1. Sr4Lu6O13 in C2/m, #12: r2SCANh volume 14 Å³ per atom
2. AgFeCr4S8 in F-43m: DFT (r2SCAN) volume 18 Å³ per atom
3. CuCo2O3 in R-3m: r2SCAN+U volume 11 Å³ per atom
4. Lu2HO2F in P42mc, #105: r2SCAN+rVV10 volume 12 Å³ per atom